Calculated properties

Compound & Space group & Theory & Mean distance from P to its 4 nearest neighbours [Å] & Mean distance from Sb to its 4 nearest neighbours [Å] \\
\hline
As4 In6 P1 Sb1 & Cm, no. 8 & DFT-PBEsol & 2.570 & 2.791 \\